1. RbAsBrF3 [P-1]: DFT-r2SCAN electron density-of-states effective mass 2.9 m_e, effective density of states in the conduction band at 300 K 1.2e+20 per cm³, splitting between the lowest and second-lowest conduction bands 0.12 eV, effective hole mass 8.0 m_e, density-of-states mass m_d* for holes 11 m_e, effective density of states in the valence band at 300 K 9.2e+20 per cm³
2. CuMg4O5 [I4/mmm]: r2SCAN+U mean Cu Bader volume 8.5 Å³, mean Mg Bader volume 4.5 Å³, mean O Bader volume 13.4 Å³
3. BPN₃H₉ [#14]: r2SCAN+rVV10 energy above the convex hull 88 meV per atom, cohesive energy (E_coh) 3.56 eV/atom, theoretical density 1.26 g/cm³; vs measured: density 1.13 g/cm³ (single crystal, X-ray density, X-ray diffraction)
4. IrRhMn₂Ti₂Si₂ [#115]: DFT-r2SCAN mean atomic volume 12.6 Å³ per atom
5. ordered Na₀.₅Li₀.₅HgCl₃ [#148]: DFT-HSE06 calculated bandgap 4.00 eV
6. BaSrBiAt [R3m]: r2SCAN+rVV10 shifted to the HSE06 gap n_⊥c (λ = 589 nm) 3.13, RI at 589 nm (along c) 3.19
7. cuprous sulfide [#96]: DFT-r2SCAN electron density-of-states effective mass 0.29 m_e, effective density of states in the conduction band at 300 K 3.9e+18 per cm³, splitting between the lowest and second-lowest conduction bands 0.21 eV, effective hole mass 1.8 m_e, density-of-states mass m_d* for holes 3.9 m_e, effective density of states in the valence band at 300 K 2e+20 per cm³; vs measured: Cu2S (P21/c): hole mass 1.7 m_e (approximate, p-type bulk)
8. TlInCl4 [I41/amd]: r2SCAN with spin–orbit coupling bandgap (r2SCAN, SOC included) 3.75 eV
9. CrRb₃Cl₆ [#167]: r2SCAN+U+rVV10 energy above the convex hull 9 meV per atom, theoretical density 2.82 g/cm³
10. C₁₂H₁₃F₃N₂O₄ [#4]: r2SCAN+rVV10 energy separation ΔE to the next valence band 0.00 eV
11. CaY3Mn4Si4 [P4mm]: r2SCAN with spin–orbit coupling magnetic anisotropy constant K 0.32 MJ/m³, anisotropy energy E_ani 0.12 meV per magnetic atom
12. HgLuRbS₃ [#63]: r2SCAN with spin–orbit coupling VB spin splitting 0.00 meV, spin-splitting coefficient α_VB 0.00 eV Å, SOC-induced conduction-band spin splitting 0.00 meV, spin-splitting parameter α of the conduction band 0.00 eV Å
13. Ba2YMnS5 [Cmc21]: r2SCAN+rVV10 mean Ba Bader volume 25.7 Å³, mean Y Bader volume 14.7 Å³, mean Mn Bader volume 12.1 Å³, mean S Bader volume 30.9 Å³
14. CdCu₂SiSe₄ [#121]: DFT-r2SCAN EFG tensor eigenvalue V_zz for Si -0.21 ×10²¹ V/m², EFG asymmetry (Si) 0.00, EFG tensor eigenvalue V_zz for Se 22.9 ×10²¹ V/m², EFG asymmetry (Se) 0.29
15. PdFe₂Hf₃ [#123]: DFT-r2SCAN interband ε_2 at 3 eV 14, interband ε_2 at 5 eV 11
16. RhCaSr₃ [#20]: r2SCAN+rVV10 44 component of the elastic stiffness tensor in Voigt notation 6.4 GPa, 55 component of the elastic stiffness tensor in Voigt notation 12.0 GPa, 66 component of the elastic stiffness tensor in Voigt notation 7.4 GPa